| Crystal | Space group | System | Functional | Cation-site NH3 adsorption energy [eV] |
|---|---|---|---|---|
| monoclinic CaTcSiO5(100) surface | C2/c, #15 | on: cation | DFT (r2SCAN) | -1.64 |